Simulation summary

AgCd2GaSeS3 (space group Cm, #8) / HISS (remark: doubtful: it includes the strain energy of another functional's geometry) / alloy formation enthalpy from the I-42m parent compounds AgCd2GaS4 and AgCd2GaSe4: 3.800 meV/atom